Calculated properties

TiO₂ (anatase, (101) surface, no adsorbates), ordered monolayer of the alcohol C12H26O (R-OH → RO* + H*, R = dodecyl, H* on a surface anion), molecules packed at 2.58 per nm², 1 to a cell / rev-vdW-DF2 (remark: this kind of calculation missed its lab check; such changes were mostly too negative; protons moved, so the layer isn't quite the equation's product) / coating-induced vacuum level shift without band bending: -1.37 eV
dissociative attachment process e + CFI → F + CI⁻ in the gas phase / B2GP-PLYP-D3(BJ)//ωB97X-D3(BJ) (remark: not checked against measurements) / 0 K thermochemical threshold energy: 3.12 eV
Au [Fm-3m], W on Au's site next to a vacancy of Au, in the lowest form on its migration path / PBEsol (remark: this method missed its lab check) / V_rel: -8.3 Å^3
gas-phase dissociative electron attachment e⁻ + SbEt3 → SbEt2 + C2H5⁻ / ωB97M-V//ωB97X-D3(BJ) (remark: not checked against measurements) / 0 K thermochemical threshold energy: 2.61 eV
α-cristobalite SiO2(101) with 4.9 single silanols per nm², band of the twist of SiH2 bonded to two O (one mode per cell) at the reacting site after the step O-SiH2I* + H2O → O-SiH2(OH)* + HI (earlier: SiH2I2 binds at O-H and loses I as HI), 1.6 nm² cell / r2SCAN+rVV10 (remark: not checked against measurements; the product may have lower forms) / IIR per cell (E ⊥ surface): 2.4 km/mol
the gas-phase dissociation RhH(CO)3 → Rh(CO)3 + H / B2GP-PLYP-D3(BJ)//ωB97X-D3(BJ) (remark: not checked against measurements) / BDE(0 K): 2.96 eV
bare Ru(0001), tetrakis(dimethylamido)hafnium adsorbed on a full inhibitor layer of pivalic acid (bound by tBuCOOH → C5H9O2* + ½ H2; 3.8 per nm²), 1.57 nm² cell / optB88-vdW//r2SCAN+rVV10 (remark: not checked against measurements) / molecular adsorption energy (negative if bound): -0.87 eV
SiCl₃ adsorbed on the F-precovered (16.9 nm⁻²), Si-terminated (112) surface of tetragonal MoSi₂, periodic surface cell of 1.24 square nanometres / rev-vdW-DF2 (remark: this method missed its lab check on clean surfaces; the surface itself rearranges; the layer rearranges into a higher form than its reference, and a lower one may exist; an adsorbed state may be short-lived; may include a further rebuilding of the surface) / ΔE_ads relative to the clean surface (positive = weaker adsorption): 1.92 eV
low-density amorphous InGaZnO₄ (5.24 g/cm³), Ga atom (neighbours O at 1.82, 1.82 and 1.83 Å; H at 1.63 Å; nearest metal Zn at 2.66 Å; 1.63 Å from the defect) at interstitial H (charge -1; as H on metal; nearest metals Ga at 1.6 Å, Zn at 1.7 Å, In at 3.3 Å, Ga at 3.4 Å and In at 3.4 Å) / HSE06 ΔSCF on r2SCAN geometries (remark: not checked against measurements; a learned potential made the glass; usually not the lowest form at this charge; without the cell's charged background, about 0.2 eV higher per unit of positive charge) / XPS chemical shift ΔEb of the Ga 2p level relative to its mean in the defect-free film: -0.04 eV
reaction Ni(Me-amd)2* + H* → Ni(Me-amd)* + HMe-amd* on Ni-terminated δ-Ni2Si(100) (axes b < a < c), HMe-amd: N,N'-dimethylacetamidine, Me-amd: N,N'-dimethylacetamidinate / optB88-vdW//rev-vdW-DF2 (remark: the same calculation in rev-vdW-DF2 missed its lab check; the saddle is only one stage's, and another may be higher; the barrier may be far too high, as the path may not begin at the reactant's lowest pose; DFT didn't follow the whole path) / activation energy relative to the separately adsorbed reactants: 0.88 eV
the gas-phase dissociative ionization e⁻ + MoClBr → MoCl⁺ + Br + 2 e⁻ / r2SCAN-D4//ωB97X-D3(BJ) (remark: not checked against measurements) / 0 K thermochemical threshold energy: 11.70 eV
a (111) superlattice of rock-salt MgO and CaO, 1 and 1 cation planes in turn, stress-free, space group R-3m, pseudocubic axes a ≤ b ≤ c / LDA (remark: the same calculation in PBEsol on the r2SCAN+rVV10 structure missed its lab check) / ε∞,aa: 3.63 / ε^∞_bb: 3.63 / ε^∞_cc: 3.63